Calculated properties

orthorhombic Cs2LiPO4 (Cmc2_1, No. 36) was studied in r2SCAN meta-GGA, where its theoretical density equals 4.31 g/cm3, its signed distance to the hull of all other phases (positive above) equals -20 meV/atom and its atomisation energy per atom equals 4.66 eV per atom.
Within GGA-PBE, K2NiPdF6 (I4/m) is found to have a theoretical minimum direct band gap of 1.08 eV.
monoclinic copper manganese vanadium oxide CuMnVO5 (C2/c, No. 15) was studied in a study of an altermagnet's splitting in HSE06 (with r2SCAN+U's k-mesh correction) (remark: from a coarse k-mesh), where its HSE06 mean altermagnetic band splitting equals 0.110 eV.
Cs3Fe3O4(SeO3)2 (C2) was studied in GGA-PBE, where its theoretical density equals 3.45 g/cm3, its signed distance to the hull of all other phases (positive above) equals 5 meV/atom and its atomisation energy per atom equals 4.29 eV per atom.
rhombohedral Fe-Co compound Fe3Co2 (R-3m, No. 166) was studied in r2SCAN meta-GGA, where its theoretical density equals 8.32 g/cm3, its signed distance to the hull of all other phases (positive above) equals 3 meV/atom, its atomisation energy per atom equals 4.88 eV per atom and its electronic DOS g(EF) equals 0.17 per eV per atom.
monoclinic Co-Ni-Rh compound Co4NiRh (P2_1/m, No. 11) was studied in r2SCAN meta-GGA, where its ΔHf equals 0.0 eV per atom.
α-barium aluminum pentafluoride was studied in DD-r2SCANH with spin-orbit coupling, where its theoretical VBM–CBM gap equals 13.5 eV.
Within HSE06 hybrid DFT, AlMoO3 (R-3) is found to have a magnetic moment of 0.0 Bohr magnetons per atom.
Within HSE06 hybrid DFT, orthorhombic magnesium cadmium sulfide Mg3CdS4 (Cmmm, No. 65) is found to have a theoretical minimum direct band gap of 2.74 eV.
tetragonal VBO4 (I-4, No. 82) was studied in GGA-PBEsol, where its theoretical density equals 2.32 g/cm3.
Within r2SCAN+U, hexagonal cobalt indium oxide CoInO3 (P6_3mc, No. 186) is found to have a magnetic moment of 0.0 Bohr magnetons per atom.
Within r2SCAN meta-GGA, trigonal EuGeTaO6 (P312, No. 149) is found to have a mean atomic volume of 13 Å³/atom.
CuSe2Br (P21/c) was studied in r2SCAN+D4, where its ΔHf equals -0.2 eV per atom.
Cs2AlBr5 (I4/mcm) was studied in r2SCAN+rVV10, where its magnetic moment equals 0.0 Bohr magnetons per atom.
Within GGA-PBE, tetragonal cesium potassium copper oxide CsK4CuO3 (P4/mmm, No. 123) is found to have a magnetic moment of 0.0 Bohr magnetons per atom.
Within r2SCAN+U, triclinic sodium manganese oxide Na2Mn3O7 (P-1, No. 2) is found to have a bulk modulus of 92 GPa.
monoclinic vanadium iron boride VFeB8 (P2/m, No. 10) was studied in GGA-PBE, where its mean atomic volume equals 7 Å³/atom.
FeSnF6 (P-1) was studied in r2SCAN+U, where its theoretical density equals 4.36 g/cm3 and its signed distance to the hull of all other phases (positive above) equals -55 meV/atom.
Within r2SCAN+rVV10, orthorhombic cesium bismuth oxide CsBiO2 (Pbcm, No. 57) is found to have a theoretical minimum direct band gap of 3.10 eV.
In the lab, LaTiO3 (orthorhombic perovskite, Pnma) shows a band gap of 0.2 eV (Mott gap). GdFeO3-type lanthanum titanium trioxide (double counting: following, kelvin: 600) was studied in PBEsol+DMFT at 600 K, paramagnetic, where its theoretical paramagnetic-phase band gap from dynamical mean-field theory equals 0.2 eV, its maximum persistent local magnetic moment along one axis in the paramagnetic state (DMFT) equals 0.9 μB and its largest instantaneous local magnetic moment along one axis from DMFT equals 1.32 μB.
cubic RuSeS (P2_13, No. 198) was studied in HSE06 hybrid DFT, where its theoretical VBM–CBM gap equals 1.4 eV.
Within GGA-PBE, rhombohedral barium strontium vanadium oxide BaSr2V2O8 (R-3m, No. 166) is found to have a ΔHf of -2.9 eV per atom.
orthorhombic lithium chromium chloride Li2CrCl4 (Imma, No. 74) was studied in r2SCAN+U, where its maximum altermagnetic spin splitting equals 0.04 eV, its average AM spin splitting equals 0.010 eV and its energy of the lowest non-altermagnetic order relative to the lowest altermagnetic order equals 0.6 meV per magnetic atom.
monoclinic La4O4Te3Br4 (P2, No. 3) was studied in r2SCAN+rVV10, where its G-modulus equals 15 GPa and its Young's modulus E equals 38 GPa.